## monoclinic Ca$_6$Cu$_2$Sn$_7$ (space group #12), (100) slab, top layer Ca, then Sn
r²SCAN results
γ$_{surf}$: 0.83 J/m^2

## BiTeI (space group P21/m), I on Te's site
HSE06 results
transition level ε(+1/−1) measured from the VBM: 1.47 eV
transition level ε(+1/−1) measured down from the CBM: 0.26 eV

## monoclinic Nb$_2$PdS$_6$ (space group #12), chromium dissolved at low concentration
r²SCAN+rVV10 results
remark: it replaces Pd
enthalpy of solution at saturation: 1.04 eV
solute misfit volume: 0.4 Å³ per solute atom
impurity magnetic moment: 3.0 Bohr magnetons

## trigonal Ba$_5$O$_4$(OH)$_2$ (space group #164)
HSE06 results
theoretical band gap energy E$_g$ of the free-standing monolayer: 3.69 eV

## orthorhombic Ag$_2$SnSe$_3$ (space group #44), $\mathrm{Sn_{Ag}}$ center
r²SCAN+rVV10 with HSE06 band edges results
transition level ε(+1/0) measured from the VBM: 0.05 eV
transition level ε(+1/0) measured down from the CBM: 0.06 eV

## monoclinic Sr$_2$TaN$_3$ (space group #15), $\mathrm{V_{N}}$ center, 8f (0.17, 0.34, 0.37)
HSE06 results
remark: further charges may be stable
transition level ε(+2/+1) measured from the VBM: 0.94 eV
transition level ε(+2/+1) measured down from the CBM: 2.57 eV
transition level ε(+1/0) measured from the VBM: 2.66 eV
transition level ε(+1/0) measured down from the CBM: 0.85 eV
transition level ε(0/−1) measured from the VBM: 3.16 eV
transition level ε(0/−1) measured down from the CBM: 0.35 eV

## monoclinic CaZrSi$_2$O$_7$ (space group #5), $\mathrm{P_{Si}}$ center
r²SCAN with HSE06 band edges results
N$_{unpaired}$ (q = +1): 0.00
N$_{unpaired}$ (q = 0): 1
N$_{unpaired}$ (q = -1): 0.00
N$_{unpaired}$ (q = -2): 1
N$_{unpaired}$ (q = -3): 0.00

## γ-calcium orthogermanate, $\mathrm{Ca_{i}}$ center, in the growth environment that most promotes this defect
r²SCAN with HSE06 band edges results
remark: further charges may be stable
formation energy with the Fermi level at midgap: 1.09 eV

## orthorhombic MgPtSi (space group #62), (100) slab, top layer Mg, then Pt
r²SCAN results
isotropic surface stress f (tensile positive): 2.1 N/m

## cubic zinc telluride (space group #216), ($\mathrm{V_{Te}}$–$\mathrm{N_{Te}}$) defect complex
HSE06 results
remark: the host may rearrange around N_Te–v_Te(-1); N_Te–v_Te can rearrange into a lower defect
total magnetisation (charge state -1): 0 Bohr magnetons

## HfTi3O8 (space group P-1), Hf vacancy, in the growth that favours it most
r²SCAN with HSE06 band edges results
formation energy with the Fermi level at midgap: 4.35 eV

## Mg3Pd4In (space group I4/mmm), (101) surface, ending in half a plane of Mg over Pd, Mg, Pd and In
r²SCAN results
electron work function: 3.84 eV

## tetragonal lutetium pyrosilicate (space group #96), neutral $\mathrm{V_{Lu}}$ center, μ_Lu at the Lu-rich limit
r²SCAN results
formation energy before geometry optimization: 16.56 eV
ΔM$_{net}$: 1 Bohr magnetons

## orthorhombic NiPdTe (space group #62), (100) slab, top layer Te, then Ni
r²SCAN results
surface relaxation Δz of the outer Te atoms (relative to the slab center, outward positive): 0.02 Å

## Ni$_{0.75}$Pd$_{0.25}$Si (space group #62), random-alloy phase
r²SCAN results
mean nearest-neighbour Ni–Ni distance: 2.72 Å
mean first-shell distance R for Ni–Pd pairs: 2.74 Å
mean first-shell distance R for Ni–Si pairs: 2.36 Å
mean nearest-neighbour Pd–Pd distance: 2.79 Å
mean first-shell distance R for Pd–Si pairs: 2.46 Å

## tetragonal CaB$_2$C$_2$ (space group #140), (001) slab, top layer half a layer of Ca, then B$_2$C$_2$
r²SCAN results
γ$_{surf}$: 1.39 J/m^2

## triclinic PZT 75/25 (space group #1), $\mathrm{Zr_{Ti}}$ center, in the growth environment that most promotes this defect
r²SCAN with HSE06 band edges results
formation energy with the Fermi level at midgap: -0.07 eV

## MgTeSe (Se content 24.4%) (space group #216), random-alloy phase
r²SCAN+rVV10 results
mean first-shell distance R for Mg–Te pairs: 2.78 Å
mean first-shell distance R for Mg–Se pairs: 2.60 Å

## monoclinic NiCo$_2$Se$_4$, (100) slab, top layer half a layer of Ni, then 2 Se
r²SCAN results
surface relaxation Δz of the outer Ni atoms (relative to the slab center, outward positive): -0.41 Å

## orthorhombic MgZnSe$_2$ (space group #33), $\mathrm{Li_{Zn}}$ center
r²SCAN+rVV10 with HSE06 band edges results
remark: further charges may be stable
ZPL energy for electron capture by the 0 charge state: 2.58 eV
E$_{rel}$ (e⁻ capture at q = 0): 0.55 eV
average phonon energy for electron capture in charge state 0: 28 meV
HR factor S, lower limit (e⁻ capture, charge state 0): 19.8
classical electron capture barrier ΔE$_b$ (initial charge 0): 1.89 eV
luminescence band maximum for radiative capture of an electron by the defect with charge 0: 2.03 eV

## orthorhombic AgBiSCl$_2$ (space group #63), $\mathrm{V_{S}}$ center
DD-RSH-CAM results
remark: further charges may be stable
transition level ε(+2/+1) measured from the VBM: 1.68 eV
transition level ε(+2/+1) measured down from the CBM: 0.83 eV
transition level ε(+1/0) measured from the VBM: 1.78 eV
transition level ε(+1/0) measured down from the CBM: 0.74 eV
transition level ε(0/−2) measured from the VBM: 1.78 eV
transition level ε(0/−2) measured down from the CBM: 0.74 eV

## hexagonal antiperovskite Ba$_3$SbN, (10$\bar{1}$1) slab, top layer half a layer of N, then 2 Ba
r²SCAN+rVV10 results
theoretical surface band gap: 0.71 eV

## Si$_{2.833}$Te$_{0.167}$N$_4$ (space group #176), random-alloy phase
HSE06 results
theoretical band gap: 3.06 eV

## ZnTe0.622S0.378 (space group F-43m), random alloy
r²SCAN+rVV10 results
atomic volume: 24.5 A^3/atom

## orthorhombic Sc$_3$RuC$_4$ (space group #71), neutral $\mathrm{V_{Sc}}$ center, under Sc-rich growth conditions, 2a site at x = 0, y = 0, z = 0
r²SCAN results
formation energy before geometry optimization: 4.54 eV
ΔM$_{net}$: 0.0 Bohr magnetons

## Hf3ZrO8 (space group I-42m), Al on Zr's site
DD-RSH-CAM results
transition level ε(+1/−1) measured from the VBM: 2.24 eV
transition level ε(+1/−1) measured down from the CBM: 4.97 eV

## tetragonal LaAg$_2$Si$_2$ (space group #139), (001) slab, top layer half a layer of Ag, then Si
r²SCAN results
isotropic surface stress f (tensile positive): -0.2 N/m

## monoclinic hafnium oxide, ($\mathrm{N_{O}}$–$\mathrm{In_{Hf}}$) defect complex
HSE06 results
metastable transition level ε(0/−1) measured from the VBM: 2.06 eV
metastable transition level ε(0/−1) measured down from the CBM: 3.62 eV
metastable transition level ε(−1/−2) measured from the VBM: 2.00 eV
metastable transition level ε(−1/−2) measured down from the CBM: 3.69 eV

## orthorhombic LaCuHf$_2$N$_4$ (space group #63), $\mathrm{Al_{Hf}}$ center, in equilibrium with the competing phases the host would decompose into
r²SCAN with HSE06 band edges results
formation energy E$_f$ of the defect with charge 0 for a Fermi level at the top of the valence band: 3.12 eV
formation energy E$_f$ of the defect with charge -1 for a Fermi level at the top of the valence band: 3.12 eV

## rhombohedral tantalum diselenide (space group #160)
HSE06 results
theoretical band gap energy E$_g$ of the free-standing monolayer: 0.66 eV

## tetragonal TaMo$_2$B$_2$ (space group #127), (100) slab, top layer Mo, then B
r²SCAN results
electron work function: 4.43 eV

## NiMnSe2 (space group P-3m1), (10-12) surface, ending in Se over NiMn
r²SCAN results
isotropic surface stress f (tensile positive): 1.8 N/m